Simulation summary

LAK on r2SCAN geometries run on InGaZnO4 in the amorphous state, O atom (bonded to 1 Ga and 3 Zn; 3.73 Å from the defect) at interstitial H (charge +1; as a hydroxyl; nearest metals Zn at 2.3 Å, Zn at 2.4 Å, Zn at 2.5 Å, In at 2.5 Å and In at 2.7 Å) (remark: such values missed their lab check; a learned potential made the glass) finished: ¹⁷O NMR quadrupolar coupling parameter C_Q = -1.86 MHz